crystal & system & theory & Bader charge of Hf (ground state) [e] & Bader charge of Hf (with the core hole, counting its charge) [e] & range of the initial-state Hf 4f7/2 shifts over the like atoms (highest less lowest) [eV] \\
\hline
hydroxylated monoclinic HfO$_{2}$($\bar{1}$11) surface (2.3 terminal OH/nm², 2.3 bridging OH/nm²) & surface Hf atom (bonded to 6 O, and to N of the adsorbate; 1.5 Å below the adsorbate-free surface's top heavy atom; one of 2 alike) beside intact adsorbed Mo(NtBu)2(NMe2)2, at a coverage of 0.57/nm² & r²SCAN on r²SCAN+rVV10 geometries & 2.65 & 2.77 & 0.23 \\